Calculated properties

When an O atom (bonded to 4 In; 2.57 Å from the defect) at an O vacancy (charge +2; the missing O was bonded to 3 In and 1 Ga; nearest metals In at 1.9 Å, In at 2.2 Å, Ga at 2.4 Å, In at 2.6 Å and In at 3.3 Å) in amorphous indium-gallium oxide (3:1 In:Ga) is calculated with DFT (r2SCAN) (remark: such values missed their lab check; a learned potential made the glass), the quadrupole coupling C_Q of ¹⁷O is 2.87 MHz and the field-gradient asymmetry η is 0.41.

When the etch step (*O)2SiF2 + Cl2(g) → (*O)SiClF2 + *OCl (Cl2 breaking the Si-O back bond; once the site has reacted with 1 HF) on (101) face of low cristobalite (SiO<sub>2</sub>) bearing 4.9 F atoms per nm² (computational cell spanning 1.63 nm² in the surface plane) is calculated with transition-state theory on HSE06-D3(BJ)//r2SCAN+rVV10 with a CCSD(T) cluster correction (remark: r2SCAN+rVV10 missed its lab check on barriers; a higher saddle may lie on the way; a lower path may exist), the log10 of the rate of crossing the barrier in s⁻¹ (from the gas at 1 Torr, per free site, 25 °C) is -50.6, the log10 of the rate of crossing the barrier in s⁻¹ (from the gas at 1 Torr, per free site, 250 °C) is -28.0, the log10 of the rate of crossing the barrier in s⁻¹ (from the gas at 1 Torr, per free site, 600 °C) is -15.9, the log10 of the rate constant of crossing the barrier in s⁻¹ (from the adsorbed state, 25 °C) is -45.1, the log10 of the rate constant of crossing the barrier in s⁻¹ (from the adsorbed state, 250 °C) is -21.0 and the log10 of the rate constant of crossing the barrier in s⁻¹ (from the adsorbed state, 600 °C) is -8.1.

We ran ωB97M-V/SMD//B3LYP-D4 with no outer waters on the aqueous conversion of [Ru(H2PO4)(OH)3(H2O)2] (octahedral, triplet, ligand bound by 1 phosphoryl O, protonated at phosphoryl O ×2) to [Ru(H2PO4)(OH)3(H2O)2] (octahedral, singlet, ligand bound by 1 phosphoryl O, protonated at phosphoryl O ×2) (ligand, in any protonation state: phosphate) (remark: not checked against measurements) and found that its standard Gibbs energy change at 25 °C is 22.6 kJ/mol.

When the aqueous cleavage of the Si-N bond of Si(NH2)(OH)2-N(SiH3)2 (a cluster model of silicon nitride) by H3PO4 with H3O⁺ (3 further explicit waters, etchant at 1 mol/L, its parts already together, associative path) is calculated with LC-ωPBE-D3(BJ)/SMD//B3LYP-D4 (remark: this method missed its lab check; the change with temperature is unreliable; probably overstates the barrier, as another protonated group would leave first; ωB97M-V's Si-N barriers are far below those from measured etch rates), the log10 of the Eyring rate per bond in s⁻¹ (80 °C, 1 mol/L of preassociated etchant) is 6.2 and the log10 of the Eyring rate per bond in s⁻¹ (160 °C, 1 mol/L of preassociated etchant) is 7.1.